Formula & Case & Theory & Remark & Zinc-67 quadrupolar coupling C_Q [MHz] & Asymmetry parameter η of the electric field gradient tensor \\
\hline
InGaZnO$_{4}$ (amorphous) & Zn atom (with a share of the trapped electrons; neighbours O at 2.08, 2.08, 2.08 and 2.30 Å; nearest metal Zn at 2.53 Å; 1.79 Å from the defect) at an O vacancy holding one H (charge -1; as H on metal; the missing O was bonded to 3 In and 1 Zn; nearest metals Zn at 1.5 Å, Zn at 1.7 Å, Zn at 1.8 Å, Zn at 2.4 Å and Zn at 3.2 Å) & r²SCAN & such values missed their lab check; a learned potential made the glass; metals trap two of the electrons, and in HSE06 such forms are almost never as stable as charge +1; includes a lasting rearrangement of the glass & 13.7 & 0.32 \\